Computed values

- [Fe(C6H5O3)(H2O)4]2+ (solvent: water), octahedral, sextet, ligand bound by 1 carbonyl O and 1 phenolic O; ligand, in any protonation state: maltolate: B3LYP-D4/C-PCM with no outer waters bond length from Fe to the ligand's phenolic O 1.932 Å, bond length from Fe to the ligand's carbonyl O 2.043 Å, distance from Fe to the nearest coordinated water oxygen 2.089 Å, longest Fe–O(H2O) bond 2.102 Å